- Ru_4 on low-temperature (α) cristobalite SiO$_{2}$(101), 4.9 F·nm⁻², adsorption only, no surface reaction: HSE06+D3(BJ)//r²SCAN+rVV10 (remark: the same calculation in r2SCAN+rVV10 missed its lab check; rests on an intact structure that is metastable against reacting with the surface; the flat form may be barely stable, or a saddle) energy of the heaped or upright form less the flat-lying form -0.11 eV
- the gas-phase reaction [Ag(NEtMe)]2 → 2 Ag(NEtMe): ωB97M-V//PBE0-D3(BJ) (remark: not checked against measurements) dissociation enthalpy at 298 K 210.1 kJ mol⁻¹, G(products) − G(reactants) at 298 K and 1 bar 150 kJ mol⁻¹, G(products) − G(reactants) at 500 K and 1 bar 106 kJ mol⁻¹, G(products) − G(reactants) at 700 K and 1 bar 64 kJ mol⁻¹
- amorphous InGaZnO$_{4}$ cooled from the melt at 3 K/ps, O atom (bonded to 3 In; 2.72 Å from the defect) at an O vacancy holding two H (charge +2; as one H on metal and a hydroxyl; the missing O was bonded to 2 In and 1 Ga; nearest metals Ga at 1.9 Å, In at 2.0 Å, In at 2.3 Å, Ga at 3.3 Å and Zn at 3.6 Å): DFT-r2SCAN (remark: such values missed their lab check; a learned potential made the glass) electric quadrupole coupling constant C_Q of the O-17 nucleus 3.37 MHz, electric field gradient asymmetry parameter 0.49
- the reaction C2H2* → 2 CH* on Si-terminated PtSi(011) (axes b < a < c): harmonic transition-state theory on RPBE//rev-vdW-DF2 (remark: the surface itself rearranges) decadic logarithm of the forward rate coefficient in s⁻¹ at 200 °C -18.4, decadic logarithm of the forward rate coefficient in s⁻¹ at 300 °C -13.0, decadic logarithm of the forward rate coefficient in s⁻¹ at 400 °C -9.2, log10 of the backward rate constant in site⁻¹ s⁻¹ at 300 °C and unit coverages 5.0, log10 of the reaction probability per gas-surface collision at 300 °C -14.0
- gas-phase dissociative ionization e⁻ + SnMe3(OAc) → SnMe3 + OAc⁺ (rearranged) + 2 e⁻: ωB97M-V//ωB97X-D3(BJ) (remark: not checked against measurements) thermochemical threshold at 0 K 11.83 eV
- gas-phase dissociation Ir(EtCp)(CO)⁻ → Ir(EtCp)⁻ + CO: ωB97M-V//ωB97X-D3(BJ) (remark: not checked against measurements) fragmentation energy at 0 K 3.24 eV
- gallium phosphide in F$\bar{4}$3m, 1/6[11$\bar{2}$](111) slip, glide set, free-electron concentration of 2×10²⁰ cm⁻³: DFT-r2SCAN Burgers vector magnitude of the slip 2.226 Å
- aluminum nitride, Sn-for-Al substitution (SnAl), lowest formation energy configuration for each q: DD-r²SCAN (remark: not checked against measurements) lowest principal elastic dipole moment at charge -1 and E$_{F}$ = E$_{v}$ (positive sign: defect expands the lattice) 19.0 eV, intermediate principal value of the force dipole tensor (elastic dipole, positive for dilation of the crystal) in the -1 charge state, E$_{F}$ at the valence band top 19.8 eV, maximum principal elastic dipole, charge -1, E$_{F}$ − E$_{VBM}$ = 0 (positive for expansion) 19.8 eV
- C$_{2}$H$_{4}$ adsorbed on hydroxylated anatase TiO$_{2}$(001) with 4.7 × 10¹⁴ terminal OH per cm², coverage 0.78 × 10¹⁴ cm⁻², molecular state: HSE06-D3//r²SCAN+rVV10 (remark: not checked against measurements; the real surface's reconstruction is left out) adsorption energy (negative if bound) -0.43 eV
- polar orthorhombic (Pca21) Hf0.25Zr0.75O2, stress-free, one quasi-random Zr24Hf8O64 cell, uniform polarization reversal with oxygen crossing the cation planes, through Pbcm: DFT (LDA) (remark: the same calculation in r2SCAN+rVV10 missed its lab check; real films switch at far lower fields) homogeneous-switching coercive field from the path's steepest slope, forward 15.2 MV/cm, intrinsic coercive field for backward switching, from the steepest slope of the energy path 15.2 MV/cm
- aqueous Si-Si bond breaking by H2O with the aid of 1,2-diaminoethane for silicon modeled as a SiH$_{2}$(SiH$_{3}$)-SiH$_{3}$ cluster, extra explicit waters: 3, etchant: 1 M, mechanism: associative: LC-ωPBE-D3(BJ)/SMD//B3LYP-D4 (remark: this method missed its lab check) largest free energy barrier at 25 °C measured from the reactants or any preceding minimum 81.2 kJ mol⁻¹, decadic logarithm of the Eyring–Polanyi rate per bond in s⁻¹ at 25 °C with etchant at 1 mol dm⁻³ -1.4
- gas-phase dissociation RhMe(CO)3 → Rh(CO)3 + CH3: PBE0-D3(BJ)//ωB97X-D3(BJ) (remark: not checked against measurements) bond dissociation energy at 0 K 2.31 eV
- gaseous SeBr: PBE0-D3(BJ) dipole moment of the molecule, μ 0.23 D, HOMO level -6.70 eV, calculated HOMO/LUMO gap, ΔE$_{H}$-L 2.27 eV, E$_{ZPE}$ 2.0 kJ mol⁻¹, S°(298 K) 256 J/(mol K), ω of the strongest IR band (harmonic) 334 1/cm
- hydrogenated amorphous silicon carbide (a-SiC:H, 42 at.% H, Si$_{40}$C$_{44}$H$_{60}$ cell), reaction Si-Si + HF → Si-F + H-Si of one molecule with one Si-Si bond, local geometry of one site picked for a low-lying saddle point: 2.47 Å bond from the attacked Si (bound to 3 C, 1 Si) to the leaving Si (bound to 3 C, 1 Si, angles to the bond 101°, 110° and 119°): rev-vdW-DF2 on r²SCAN+rVV10 geometries (remark: barely checked against measurements; the glass is a bond-switching model; other bonds change too; probably about 0.2 eV too low, to judge by coupled cluster on molecules) transition-state energy relative to the gas-phase molecule and pristine glass 0.92 eV, E$_{TS}$ − E(lowest state of the molecule beside the bond) 0.60 eV
- Ruddlesden-Popper-type Ca$_{4}$Ti$_{3}$O$_{10}$, stress-free, space group P21/c, the ideal Ruddlesden-Popper cell's axes a ≤ b, single domain at 0 K and fixed strain: DFT (LDA) (remark: the same calculation in r2SCAN+rVV10 missed its lab check; the Ruddlesden-Popper cell can't hold tilts that may lower it) smallest principal component of the static permittivity tensor 31.1, intermediate principal static dielectric constant 99.6, largest principal zero-frequency dielectric constant 113
- interstitial H near the interface of amorphous Al2O3 on amorphous InGaZn4O7, 3.9 Å into the amorphous InGaZn4O7 from interface 2, bonded to 1 O at charge +1, bonded to 1 In + 1 Zn at charge -1, Fermi level at the VBM of amorphous InGaZn4O7, against H2 molecules: HISS (remark: one site in one model; not checked against measurements) formation energy, charge state 0 2.33 eV